First-principles data

With one-shot HSE06 on r²SCAN+rVV10 orbitals and geometries, we obtain for a freestanding (100)-oriented ZrO2 thin film 6 cation layers thick, cut from the ferroelectric orthorhombic Pca2_1 phase (polar axis: c, adsorbed H2O: 1 per face, cell area: 26 Å²) (remark: the same calculation in r2SCAN+rVV10 missed its lab check) a specific surface energy (mean of both faces, relative to the crystal and free H2O at 0 K) of 0.37 J m⁻² and a ΔE_ads per H2O vs. the bare slab (exothermic if negative) of -1.615 eV. With r²SCAN on r²SCAN+rVV10 geometries, we obtain for an unsupported 8-cation-layer HfO2 (101) slab cleaved from the tetragonal P42/nmc phase (4 O removed from each face of the 45 Å² slab cell with 2 F added for each one, indexed using cell edges of 3.6, 3.6 and 5.2 Å) (remark: not checked against measurements; it may have no barrier to the lower form; only metastable) a specific surface energy (mean of both faces, relative to the crystal and free HF and H2O at 0 K) of -1.09 J m⁻², a formation energy relative to bulk monoclinic P21/c and gas-phase HF and H2O at 0 K of -42.3 meV per cation, a reaction energy relative to the bare film per O replaced by 2 F, consuming HF and releasing H2O (negative if favorable) of -1.678 eV and a size of the vacuum-level shift from one face to the other of 0.16 eV. With r²SCAN+rVV10, we obtain for a freestanding (100)-oriented Hf0.5Zr0.5O2 thin film 5 cation layers thick, cut from the ferroelectric orthorhombic Pca2_1 phase (adsorbate-free, polar along c, Hf and Zr ordered in alternate layers) (remark: not checked against measurements) a specific surface energy (mean of both faces) of 1.86 J m⁻², a total energy relative to the bulk m-phase (P21/c) of 630.0 meV per cation, a ΔE_bulk of the parent phase relative to the m-phase (P21/c) of 38.7 meV per cation and a vacuum level on the side the polarization points toward minus that on the opposite side of -0.13 eV.